DFT results

gaseous Mo(CO)2(CNMe), name: dicarbonyl(methyl isocyanide)molybdenum
functional: binary-encounter-Bethe (BEB) theory on Hartree-Fock orbitals with an ωB97M-V threshold
remark: not checked against measurements; Hartree-Fock's electronic state may differ from DFT's
Maxwellian electron-impact ionization rate coefficient at T_e = 2 eV: 1.7e-15 m³/s
Maxwellian electron-impact ionization rate coefficient at T_e = 3 eV: 8.1e-15 m³/s
Maxwellian electron-impact ionization rate coefficient at T_e = 5 eV: 3.5e-14 m³/s
Maxwellian electron-impact ionization rate coefficient at T_e = 10 eV: 1.4e-13 m³/s

NH3 adsorbate on an a-Si2N2O slab (areal densities in nm⁻²: NH2 = 1.7, OH = 3.4, NH = 3.4), coverage 0.85 per nm², intact
functional: r2SCAN+rVV10
remark: one small patch, and a learned potential made the glass; the surface is metastable, as it has a lower form
net charge of the adsorbed species by Bader partitioning: 0.08 e
E_vac(after adsorption) − E_vac(before adsorption): -0.25 eV

reaction Ru(Me-amd)2(CO)2* → Ru(Me-amd)2(CO)* + CO* on Ru(0001) precovered with 10.1 H per nm², 1.59 nm² cell, Me-amd: N,N'-dimethylacetamidinate
functional: harmonic transition-state theory on optB88-vdW//rev-vdW-DF2
remark: the same calculation in rev-vdW-DF2 missed its lab check on clean surfaces' barriers; the search may have missed a lower arrangement of the layer; any barrier to entering the layer is left out; may be too fast, as any rise to the separated fragments isn't counted
log₁₀ of the reaction probability per gas-surface collision at 300 °C, without blocking by the layer: 0.0

disordered RuO2 layer on Ru(0001), with 3.8 OH per nm² (a model of ruthenium's native oxide), reaction Ru(tmm)(CO)3 → Ru(tmm)(CO)2* + CO (Ru(tmm)(CO)3 = tricarbonyl(trimethylenemethane)ruthenium) at a full inhibitor layer of butanethiol (bound by BuSH + OH* → C4H9S* + H2O; 3.8 per nm²), less one molecule per cell,, 1.57 nm² cell
functional: rev-vdW-DF2//r2SCAN+rVV10
remark: not checked against measurements; a spectator ligand has slipped on or left its metal; an unconfirmed saddle; its electronic state is in doubt; one patch of a glass that a learned potential made; the reference layer relaxed to a lower form
saddle-point energy relative to the isolated reactants: 2.20 eV
E_TS − E_IS, with the adsorbed state as initial state (IS): 2.70 eV
transition-state energy difference between the inhibited and uninhibited surfaces (inhibited − uninhibited, each at its best site): 1.62 eV

Y on Mo's site beside a vacancy of S in free-standing monolayer 2H-MoS2
functional: HSE06 hybrid DFT
remark: a charge is only barely stable; such values missed their lab check
(+1/0) charge transition level above the VBM: 0.10 eV
donor ionization energy (+1/0): 2.12 eV
ε(+1/0) − E_vac: -6.28 eV

acetic acid adsorbed on bare Si(100), with buckled dimers (p(2×2)), coverage 0.85 per nm², intact
functional: r2SCAN+rVV10
shortest bond from adsorbate C to surface Si: 2.03 Å
shortest bond from adsorbate O to surface Si: 1.70 Å
maximum adsorption-induced C–O bond length change: 0.239 Å
maximum change in C–C bond length upon adsorption: 0.008 Å
maximum adsorption-induced C–H bond length change: 0.006 Å

gaseous In(hmds), name: (bis(trimethylsilyl)amido)indium
functional: ωB97M-V//ωB97X-D3(BJ)
remark: not checked against measurements
vertical IP: 8.14 eV
adiabatic IP: 7.63 eV
vertical electron affinity (VEA): 0.09 eV
adiabatic electron affinity EA_ad: 0.33 eV
anion vertical electron detachment energy (VEDE): 0.48 eV

reaction Ni(acac)2* → Ni(CH3C(O)CHC(CH2)O)(acac)* + H* on Si-terminated NiSi2(111), acac: acetylacetonate
functional: harmonic transition-state theory on RPBE//rev-vdW-DF2
remark: a lower path, on which other bonds change too, may exist; the barrier may be too low, as DFT didn't follow the whole path
log₁₀(k_−1/s⁻¹), reverse step, per site with θ = 1 for each reacting adsorbate, T = 300 °C: -8.8
log10 of the reactive sticking coefficient at 300 °C: -23.9

La-substituted wurtzite Al0.67Sc0.33N (16.7% cation-site substitution), (0001) film at +3% biaxial strain, one quasi-random Al24Sc16La8N48 cell, lowest unconstrained path found for polarization reversal in 48 formula units
functional: r2SCAN+rVV10
remark: not checked against measurements
ΔE_sw (switching barrier): 23.5 meV per formula unit

W (110), bare, reaction [C5HF6O2]* + Mo(CO)6 → [C5HF6O2]Mo(CO)5* + CO at a full inhibitor layer of hexafluoroacetylacetone (enol) (bound by Hhfac → C5HO2F6* + ½ H2; 2.0 per nm²), 1.48 nm² cell
functional: optB88-vdW//r2SCAN+rVV10
remark: not checked against measurements; the top may be a constrained point on the way into the layer
saddle-point energy relative to the isolated reactants: 0.35 eV

Zn at the Σ13 (510)[001] symmetric tilt grain boundary in bcc Mo, one solute atom per 0.76 nm²
functional: RPBE
remark: only its sign in r2SCAN was checked against measurements
Rice-Wang change in cleavage work per impurity atom (negative when embrittling), impurity at its minimum-energy site on either cleaved surface: -1.27 eV

a-InGaZnO (In:Ga:Zn = 5:1:6), O atom (bonded to 2 In and 1 Ga; 2.90 Å from the defect) at interstitial H (charge +1; as a hydroxyl; nearest metals In at 2.6 Å, In at 2.6 Å, In at 2.7 Å, In at 2.8 Å and Zn at 3.5 Å)
functional: LAK on r2SCAN geometries
remark: such values missed their lab check; a learned potential made the glass; includes a lasting rearrangement of the glass
¹⁷O NMR quadrupolar coupling parameter C_Q: 5.27 MHz